Computed values

With DFT-PBEsol, we obtain for Mg4TaNbN6 (space group Cm, monoclinic) (under biaxial strain of +2.4% in the (100) plane) a total (electronic + ionic) dielectric constant of 10.7.
With DFT-PBEsol, we obtain for Na2TiO3 (space group C2/c, monoclinic) a total (electronic + ionic) dielectric constant of 10.1.
Calculations on reidite (ZrSiO4) (space group I41/a, tetragonal) with DFT-PBEsol yield a total (electronic + ionic) dielectric constant of 15.8. When ZrSiO4 (phase not stated) is measured, the static permittivity is 12.6 (at 1 MHz).
With r2SCAN+D3(BJ)-ATM, we obtain for ZnAl4As4S (space group R3m, rhombohedral) a total (electronic + ionic) dielectric constant of 10.1.
Calculations on Na4Be4As3P (space group I4mm, tetragonal) with DFT (r2SCAN) yield a total (electronic + ionic) dielectric constant of 12.5.
With DFT-PBEsol, we obtain for LiScC (space group F-43m, cubic) (uniaxial [111] strain of +2%) (remark: doubtful) a total (electronic + ionic) dielectric constant of 18.7.
With DFT-PBEsol, we obtain for Ag2PtF6 (space group R-3, rhombohedral) a total (electronic + ionic) dielectric constant of 7.3.
With DFT (r2SCAN), we obtain for MgZrIrIn (space group F-43m, cubic) (uniaxial [110] strain of -3%) a total (electronic + ionic) dielectric constant of 35.0.
Calculations on NaTlBa2Br6 (space group R3) with DFT (r2SCAN) yield a total (electronic + ionic) dielectric constant of 7.3.
Calculations on MgCdZn2S4 (space group Amm2) with DFT (r2SCAN) yield a total (electronic + ionic) dielectric constant of 8.1.
Calculations on K2CdSnS4 (space group I-42m, tetragonal) (external pressure of 3 GPa) with DFT (r2SCAN) yield a total (electronic + ionic) dielectric constant of 8.0.
With DFT-PBEsol, we obtain for Sr6SeSTe4 (space group C2/m, monoclinic) a total (electronic + ionic) dielectric constant of 11.9.
Calculations on SbInSe3 (space group P21/m, monoclinic) with DFT-PBEsol (remark: doubtful) yield a total (electronic + ionic) dielectric constant of 54.8.
With r2SCAN+D3(BJ), we obtain for Ba3SiSe5 (space group I4/mcm, tetragonal) a total (electronic + ionic) dielectric constant of 15.1.
With SOGGA11, we obtain for BaSiN2 (space group I-42d) (+2.4% biaxial strain in the (110) plane) a total (electronic + ionic) dielectric constant of 38.4.
With DFT-PBEsol, we obtain for chalcopyrite ZnGeP2 (space group I-42d) (-0.5% biaxial strain in the (110) plane) (remark: doubtful) a total (electronic + ionic) dielectric constant of 13.7. As measured, unstrained ZnGeP2 (chalcopyrite, I-42d) has a static permittivity of 11.48.
With DFT-PBEsol, we obtain for AlPSSe3 (space group P1, triclinic) a total (electronic + ionic) dielectric constant of 9.5.
With DFT (r2SCAN), we obtain for Ca3Al2O6 (space group I4/mmm) (at 6 GPa) a total (electronic + ionic) dielectric constant of 13.6. When Ca3Al2O6 (Pa-3) at ambient pressure is measured, the static permittivity is 14.5 (ceramic, microwave frequency, sintered at 1425 C).
With DFT-PBEsol, we obtain for Na3PO4 (space group I-42m, tetragonal) a total (electronic + ionic) dielectric constant of 5.1.
Calculations on CaInO6I (space group P312, trigonal) with DFT-PBEsol yield a total (electronic + ionic) dielectric constant of 10.0.
With DFT-PBEsol, we obtain for orthorhombic BaSi2 (space group Pnma) (remark: doubtful) a total (electronic + ionic) dielectric constant of 20.4.
Calculations on CsRbLi2Hg2S4 (space group Cmm2, orthorhombic) with DFT (r2SCAN) yield a total (electronic + ionic) dielectric constant of 9.5.
With DFT (r2SCAN), we obtain for NbNO (space group C2/m) a total (electronic + ionic) dielectric constant of 54.3.
With r2SCAN+D3(BJ), we obtain for Al2PAsO8 (space group Cmmm, orthorhombic) a total (electronic + ionic) dielectric constant of 11.5.